DFT results

Formula, Space group, System, Functional, Remark, Result
alpha-Al2O3, R-3c, Ti on Al's site next to Zr on Al's site, HSE06, shallow levels aren't counted, highest stable charge state q_max 2 e; most negative thermodynamically stable charge state -2 e
TaCrCa2O6(010), P21/c, "outermost layer 2 O, subsurface Ca", r2SCAN+U, -, on-site magnetic moment μ of the outermost Cr atoms 2.22 μ_B
KSn(C2O4)F, P21/c, "(111) surface, ending in Sn over half a plane of O, O, F and K, from the bulk band edges", HSE06, -, EA 2.49 eV
CuMg2InS4, I-42m, N on S's site, r2SCAN with HSE06 band edges, further charges may be stable, N_unpaired (q = 0) 1; N_unpaired (q = -1) 0.00